Formula; Space group; Method; Result
SnZn4Mg5; P4/mmm, No. 123; r2SCAN; "ε″ (interband, 3 eV) 7.6; ε″ (interband, 5 eV) 2.1"
SrPtZnGa2; I-4m2; r2SCAN; "ε″ (interband, 3 eV) 7.0; ε″ (interband, 5 eV) 5.9"
Mg6Sr2Si3; P-62m, No. 189; r2SCAN; "ε″ (interband, 3 eV) 18; ε″ (interband, 5 eV) 4.0"
LaAu2GaSi; P4/nmm; r2SCAN; "ε″ (interband, 0.5 eV) 53; ε″ (interband, 0.75 eV) 27; ε″ (interband, 1 eV) 20; ε″ (interband, 1.25 eV) 16; ε″ (interband, 1.5 eV) 13; ε″ (interband, 2 eV) 17"
Pt9La2Ca; R-3m, No. 166; r2SCAN; "ε″ (interband, 0.5 eV) 90; ε″ (interband, 0.75 eV) 43; ε″ (interband, 1 eV) 31; ε″ (interband, 1.25 eV) 34; ε″ (interband, 1.5 eV) 34; ε″ (interband, 2 eV) 21"
Pt9TiHf2; P4/mmm, No. 123; r2SCAN; "ε″ (interband, 0.5 eV) 18; ε″ (interband, 0.75 eV) 12; ε″ (interband, 1 eV) 19; ε″ (interband, 1.25 eV) 26; ε″ (interband, 1.5 eV) 27; ε″ (interband, 2 eV) 38"
BiAu2BaP; P21/m, No. 11; r2SCAN+rVV10; "ε″ (interband, 0.5 eV) 24; ε″ (interband, 0.75 eV) 12; ε″ (interband, 1 eV) 8.7; ε″ (interband, 1.25 eV) 10; ε″ (interband, 1.5 eV) 12; ε″ (interband, 2 eV) 15"
europium hexaboride; Pm-3m, No. 221; r2SCAN; "ε″ (interband, 3 eV) 6.5; ε″ (interband, 5 eV) 8.4"
Ru5WTi6; Immm, No. 71; r2SCAN; "ε″ (interband, 0.5 eV) 37; ε″ (interband, 0.75 eV) 21; ε″ (interband, 1 eV) 12; ε″ (interband, 1.25 eV) 13; ε″ (interband, 1.5 eV) 24; ε″ (interband, 2 eV) 43"
Zn3IrCa2Ge4; P-4m2, No. 115; r2SCAN; "ε″ (interband, 3 eV) 13; ε″ (interband, 5 eV) 9.0"
InRh5Sc6; Immm, No. 71; r2SCAN; "ε″ (interband, 3 eV) 8.3; ε″ (interband, 5 eV) 11"
Pd2MgLa2; P4/mbm, No. 127; r2SCAN; "ε″ (interband, 3 eV) 10; ε″ (interband, 5 eV) 6.3"
Zn2Ir4FeHf; P4/mmm, No. 123; r2SCAN; "ε″ (interband, 0.5 eV) 21; ε″ (interband, 0.75 eV) 18; ε″ (interband, 1 eV) 19; ε″ (interband, 1.25 eV) 23; ε″ (interband, 1.5 eV) 31; ε″ (interband, 2 eV) 25"
Y5RuPt2; Pbam; r2SCAN; "ε″ (interband, 3 eV) 12; ε″ (interband, 5 eV) 7.8"
Al2CoSi2; C2/m, No. 12; r2SCAN; "ε″ (interband, 3 eV) 21; ε″ (interband, 5 eV) 15"
AgLa4SiN; Cmcm, No. 63; r2SCAN; "ε″ (interband, 0.5 eV) 49; ε″ (interband, 0.75 eV) 33; ε″ (interband, 1 eV) 26; ε″ (interband, 1.25 eV) 24; ε″ (interband, 1.5 eV) 22; ε″ (interband, 2 eV) 14"